DFT results

Task: estimate the DFT-LDA result for an aluminum atom occupying a tin lattice site (site 2 of 2) in Ag₂Sn₃Se₈ (C2/m, #12) (1/6 substitution) (remark: doubtful: it includes the strain energy of another functional's geometry).
Answer: energy of substitution -0.81 eV